When an In atom (bonded to 5 O at 2.04 to 2.38 Å) in InGaZnO4 (amorphous) (pristine structure from quench run 8) is calculated with r²SCAN with semicore states (remark: such values missed their lab check, which had only other elements; a learned potential made the glass), the quadrupole coupling C_Q of ¹¹⁵In is -310 MHz.

We ran r²SCAN on an In atom (bonded to 6 O; 3.35 Å from the defect) at an O vacancy (charge +2; the missing O was bonded to 2 In and 1 Zn; nearest metals In at 2.1 Å, Zn at 2.2 Å, In at 2.6 Å, In at 3.3 Å and In at 3.4 Å) in amorphous phase of In-Ga-Zn-O with 10:1:1 cation stoichiometry (remark: such values missed their lab check, which had only other elements; a learned potential made the glass) and found that its quadrupole coupling C_Q of ¹¹⁵In is 148 MHz and its field-gradient asymmetry η is 0.72.

When an In atom (bonded to 5 O; 3.07 Å from the defect) at interstitial H (charge +1; as a hydroxyl; nearest metals Zn at 2.5 Å, In at 2.7 Å, Ga at 2.8 Å, Ga at 3.0 Å and In at 3.1 Å) in amorphous phase of In-Ga-Zn-O with 3:1:2 cation stoichiometry is calculated with LAK on r²SCAN geometries (remark: such values missed their lab check, which had only other elements; a learned potential made the glass; the structure isn't a minimum in HSE06), the quadrupole coupling C_Q of ¹¹⁵In is 239 MHz.

When an In atom (bonded to 5 O; to 6 O without the defect; 2.45 Å from the defect) at interstitial H (charge -1; as a hydroxyl; nearest metals Ga at 2.3 Å, In at 2.4 Å, In at 2.6 Å, Zn at 2.7 Å and In at 2.7 Å) in amorphous phase of In-Ga-Zn-O with 4:1:1 cation stoichiometry is calculated with HSE06 on r²SCAN geometries (remark: such values missed their lab check, which had only other elements; a learned potential made the glass; metals trap two of the electrons, and in HSE06 such forms are almost never as stable as charge +1), the quadrupole coupling C_Q of ¹¹⁵In is 147 MHz.